{"compound": "H|Si1Ge1|H at −1% strain with 25×10¹² holes per cm²", "method": "r²SCAN", "Stark shift of the band gap [meV]": -66}